Simulation summary

YYbI5 [P-3, no. 147] by r²SCAN+rVV10 => enthalpy of formation -1.67 eV per atom